Computed values

SevenNet-l3i5 (machine-learned potential) gives Ca2CdO3 (C2/m, monoclinic) a bulk modulus B of 107 GPa.

GGA-PBEsol predicts that Sr4AuHg3 (Pmm2) (remark: doubtful: it relaxed to a cell whose proportions differ from the given one's by over 8%) has a bulk modulus B of 32 GPa.

PET-OMAD-S (machine-learned potential) predicts that Li2HgSiSe4 (Ama2) has a bulk modulus B of 34 GPa.

vdW-DF-cx predicts that Ir2HgGa (Fm-3m) has a bulk modulus B of 221 GPa.

r²SCAN predicts that MgPb2SnS4 (C2/m) has a bulk modulus B of 57 GPa.

EAM (force field) predicts that Ta3Ag (Pm-3n) has a bulk modulus B of 173 GPa.

MACE-MPA-0 (machine-learned potential) gives MoCo2Pt (I4/mmm, tetragonal) a bulk modulus B of 270 GPa.

PET-OMat-S+D3(BJ) (machine-learned potential) gives GeGaSbSe (P3m1, trigonal) a bulk modulus B of 34 GPa.

SevenNet-0 (machine-learned potential) gives Ca3Mg2Ge4 (C2/m, monoclinic) a bulk modulus B of 45 GPa.

vdW-DF-cx predicts that ZnPd2In (Fm-3m, cubic) has a bulk modulus B of 143 GPa.

PET-OMat-S (machine-learned potential) gives Pd4In3Sn3 (P2/c, monoclinic) a bulk modulus B of 79 GPa.

GGA-PBEsol predicts that SrAgGe3 (I4mm, tetragonal) has a bulk modulus B of 67 GPa.